Formula & Space group & System & Functional & Remark & Result \\
\hline
InGaZnO4 & P2/m & Zn on Ga's site next to a vacancy of O, with its cations ordered, in its lowest form at each charge & HSE06 & not checked against measurements & relaxation volume in charge state +1 with the Fermi level at the valence band maximum 4.5 Å³; relaxation volume at charge +1, Fermi level at the bottom of the conduction band 8.2 Å³; slope of defect formation energy vs. (001) biaxial tensile strain, charge state +1, Fermi level at VBM -80 meV/%; formation energy strain slope, uniaxial tension ∥ [100], q = +1, E$_{F}$ − E$_{VBM}$ = 0 -46 meV/% \\
layer of SiO$_{2}$ on top of Si$_{3}$N$_{4}$ & - & added Cl atom (bonded to 1 Si at 2.02 Å; 1.0 Å into the amorphous SiO2 from the interface) at a Si dangling bond (backed by two N and one O) with added Cl (charge 0; 0.1 Å into the amorphous SiO2 from the interface) in a stack & r2SCAN ΔSCF on HSE06 geometries & atoms' shifts narrowly missed their lab check; one small model of the interface & Cl 2p3/2 core level to amorphous Si$_{3}$N$_{4}$ VBM energy separation (calibrated to one measured peak) 198.44 eV \\
breaking of the Ge-O bond in a cluster model of GeO$_{2}$, Ge(OH)$_{2}$F-OGe(OH)$_{3}$, on reaction with HCl in the aqueous phase & - & 3 further explicit waters, etchant at 1 mol/L, its parts already together, associative path & ωB97M-V/SMD//B3LYP-D4 & this method missed its lab check & ΔG of the product complex vs. separated reactants (25 °C) 1.4 kJ mol⁻¹ \\
half-monolayer (2×1) phase of O in triply coordinated sites on Mo(110) & - & surface Mo atom (bonded to H, O and 10 Mo; 1.1 Å below the adsorbate-free surface's top heavy atom) beside intact adsorbed SiHMe3, coverage 0.89 per nm² & r2SCAN on r2SCAN+rVV10 geometries & at best metastable, as a reacted form is lower & Q$_{Bader}$ of Mo (ground state) 0.44 e; q$_{Bader}$(Mo) with the core hole (hole charge included) 0.00 e \\
NO$_{2}$-adsorbed hydroxylated α-Al$_{2}$O$_{3}$ (0001) surface, 15.3 bridging OH groups/nm² & - & coverage 0.73 per nm², intact & r2SCAN+rVV10 & - & surface distortion energy 0.02 eV; adsorbate contribution to the deformation energy 0.01 eV; interaction energy of the deformed adsorbate and surface -0.40 eV; dispersion component of the adsorption energy from the nonlocal correlation functional -0.14 eV; change in zero-point energy upon adsorption 0.03 eV; harmonic wavenumber of the highest-frequency adsorbate mode 1663 1/cm \\
aqueous cleavage of the Si-O bond of Si(OH)2-O in the ring Si(OH)2O(Si(OH)2O)3 (a cluster model of SiO2) by HF2⁻ & - & 3 further explicit waters, etchant at 1 mol/L, associative path & ωB97M-V/C-PCM//B3LYP-D4 & this method missed its lab check; in ωB97M-V/SMD it lies below a neighboring minimum, so is no barrier from that side & G(TS3, H transfer) − G(isolated reactants) at 25 °C 15.2 kJ mol⁻¹; G(TS4) − G(separated reactants) for Si-O cleavage at 25 °C 13.3 kJ mol⁻¹ \\
TiN & Fm$\bar{3}$m, cubic & B bound to the N vacancy, B next to 6 Ti & r2SCAN & - & net Bader charge of boron -1.72 e; V$_{Bader}$(B) 12.1 Å³ \\
SiO$_{2}$(101) (α-cristobalite, single SiOH: 4.9 nm⁻²) & - & C atom (in C3H7Cl3MoO; bonded to 3 H and C; one of 2 alike) of the adsorbed product of the step O-MoCl4* + iPrOH → O-MoCl3(OiPr)* + HCl (earlier: MoCl5 binds at O-H and loses Cl as HCl), coverage 0.61 per nm² & r2SCAN on r2SCAN+rVV10 geometries & the product may have lower forms & Q$_{Bader}$ of C (ground state) -0.05 e; q$_{Bader}$(C) with the core hole (hole charge included) -1.09 e; number of electrons gained by the adsorbate on core-hole formation from Bader analysis, which overestimates the charge transfer 0.11 \\
Rh & Fm$\bar{3}$m, cubic & substitutional Hf & RPBE + defect scattering theory & - & dρ_0/dc (c → 0) 2.71 μΩ cm per at.% \\
Si0.5Ge0.5(100)-(2×1), with one H on each dimer atom, after adsorbing 3.3 O per nm² & - & removal of one surface atom as SiO(g), 1.23 nm² cell & RPBE//r2SCAN+rVV10 & not checked against measurements; a rebuilt layer, which a real surface needn't reach; an upper bound; one random arrangement of the alloy & removal energy at the easiest site found, with any ligands taken from the surface 2.88 eV \\
the coincidence interface of Ir(111) with Ti-terminated TiN(111) & - & matched at 16:13 surface cells, rotated by 13.9°, TiN strained by 0.8% and 0.8% & r2SCAN & an idealized interface & shortest distance between iridium and nitrogen atoms on opposite sides of the interface 3.36 angstrom; shortest distance between iridium and titanium atoms on opposite sides of the interface 2.41 angstrom \\
Fe adatom on free-standing monolayer 2H-WSe$_{2}$ & - & - & r2SCAN+rVV10 & not checked against measurements & binding energy of the free neutral atom to the sheet (positive if bound) 1.29 eV \\
SiCl$_{2}$I$_{2}$* ⟶ SiClI$_{2}$* + Cl* dissociation on the mixed Ru/Si-terminated (110) facet of RuSi (CsCl type) & - & - & r2SCAN+rVV10//rev-vdW-DF2 & the same calculation in rev-vdW-DF2 missed its lab check; the path may rise further; it probably has a faster way to split; only an estimate, as no saddle converged; further bonds break past the saddle & intrinsic activation energy of the surface step, from the adsorbed reactant 0.06 eV; E$_{TS}$ relative to the gas-phase reactant -1.10 eV \\
GaSb & F$\bar{4}$3m, cubic & mode I cleavage on (110), cut between atomic planes 2.17 Å apart, with Ga and Sb outermost on both sides & r2SCAN & not checked against measurements & Griffith work of fracture after relaxation in a 1×1 in-plane cell (both fracture surfaces together) 1.124 J/m2; sum of the unrelaxed surface energies of the two cleavage faces (γ$_{1}$ + γ$_{2}$) 1.974 J/m2; maximum traction under rigid separation 12.4 GPa; opening displacement at peak traction 0.6 angstrom; rigid W$_{sep}$ per broken bond 1.64 eV \\
Si(111)-Cl surface with 5.2 nm⁻² of additional adsorbed Cl on top of one Cl per top Si atom & - & reaction HCl(g) → Cl(surface) + 1/2 H2(g), 1.15 nm² cell & RPBE//r2SCAN+rVV10 & r2SCAN+rVV10 missed its lab check on metals; a rebuilt layer, which a real surface needn't reach & cumulative average reaction energy up to this coverage, starting from zero 0.19 eV \\
clean Cu(111) versus hydroxylated monoclinic ZrO$_{2}$($\bar{1}$11) with bridging OH at 4.5 per nm² & - & initial uptake of HfCl4 after the inhibitor ethanol (100 Pa; a full layer wherever it stays), precursor at 10 Pa & transition-state theory on r2SCAN+rVV10 (no better than guessing on published processes) & this method missed its lab check on sticking probabilities; first steps on ideal surfaces, not a film's selectivity; the limits are for a further step that takes 1 s or no time; this approach missed its lab check on selectivity; uptake on ZrO2 is rough & lower limit of log10 of the uptake-rate ratio Cu(111)/ZrO$_{2}$ at 150 °C -3.0; upper bound for the uptake rate on Cu(111) relative to that on ZrO$_{2}$, as log10, at 150 °C 0.0 \\
fluorosilicate glass (SiOF) with 7% F (modelled as Si36F8O68) & - & one NH3 molecule, at one cell's bottleneck, centred 2.26 Å from the nearest atom of the undisturbed glass, closest contact H to O 2.19 Å & transition-state theory on r2SCAN+rVV10 & not checked against measurements; the glass is a bond-switching model; may hold only below about 10^5 Pa; a lower path may be missing; uncertain by an order of magnitude or more; a real film may be far more permeable & log10 P at 25 °C for that cell (dilute-gas permeability P in mol/(m·s·Pa)) -20.6 \\
gas-phase electron-impact dissociative ionization MoO$_{2}$FCl + e⁻ → O⁺ + MoOFCl + 2e⁻ & - & - & B2GP-PLYP-D3(BJ)//ωB97X-D3(BJ) & not checked against measurements & thermochemical threshold E$_{th}$(0 K) 20.14 eV \\
wurtzite GaN & P63mc & B on Ga's site next to F on N's site, charge 0, C3v symmetry, local vibrational mode: the highest of 5 & RPBE at r2SCAN's lattice & - & harmonic frequency ω 889 1/cm \\
cyclo[C(CHCH$_{2}$)CHCHCHCHCH] surface species on ruthenium (10$\bar{1}$1) & - & - & optB88-vdW//rev-vdW-DF2 & the same calculation in rev-vdW-DF2 missed its lab check & adsorption energy E$_{ads}$ (negative = bound) -3.76 eV; formation energy (reference species: CH$_{4}$(g), H$_{2}$(g)) 5.03 eV \\
OH-terminated m-ZrO$_{2}$($\bar{1}$11) (4.5 bridging OH nm⁻²) & - & N atom (in C2H7NOZr; bonded to 2 C and Zr, and to Zr of the surface) of the adsorbed product of the step (O)2Zr(NMe2)2* + H2O → (O)2Zr(NMe2)(OH)* + HNMe2 (earlier: Zr(NMe2)4 binds at O-H and loses NMe2 as HNMe2, then the grafted group loses NMe2 as HNMe2 to another O-H), coverage 0.75 per nm² & PBEsol ΔSCF on r2SCAN+rVV10 geometries & not checked against measurements; the product may have lower forms & N 1s XPS chemical shift referenced to nitrogen bonded to 2 C and Zr in gaseous tetrakis(dimethylamido)zirconium(IV) -0.63 eV \\
gaseous Si(GeH3)Cl3⁺ & - & doublet, cation of: trichloro(germyl)silane & ωB97X-D3(BJ) & - & Si Hirshfeld charge 0.38 e; Hirshfeld charge on the germyl ligand 0.46 e; Hirshfeld net atomic charge on each chlorine 0.05 e; Hirshfeld atomic spin population of silicon 0.26; Hirshfeld spin population on the germyl ligand 0.45; Hirshfeld spin population on each Cl atom 0.10 \\
rutile SnO$_{2}$ & P4$_{2}$/mnm, tetragonal & Ga substitutional on Sn, charge +1, spin 1, about C2v symmetry, nucleus: Sn with 6 O at 2.06 to 2.07 Å, 4.68 Å from the atom with the most spin, mean of 2 alike & r2SCAN on HSE06 geometries & the isotropic part lacks core polarization & isotropic component of the tin-119 hyperfine tensor 10.0 MHz; ¹¹⁹Sn dipolar hyperfine coupling T (A∥ = a$_{iso}$ + 2T) 0.20 MHz \\
amorphous indium gallium zinc oxide with an atomic ratio of In:Ga:Zn = 1:2:1 & - & O atom (bonded to 1 In and 2 Ga; 3.47 Å from the defect) at an O vacancy (charge +2; the missing O was bonded to 1 In, 1 Ga and 1 Zn; nearest metals Zn at 2.1 Å, Ga at 2.7 Å, In at 2.9 Å, Zn at 3.4 Å and Ga at 3.5 Å) & r2SCAN & such values missed their lab check; a learned potential made the glass; includes a lasting rearrangement of the glass & ¹⁷O quadrupole coupling C_Q (eQV_zz/h) 6.13 MHz; quadrupolar asymmetry parameter η$_{Q}$ 0.54 \\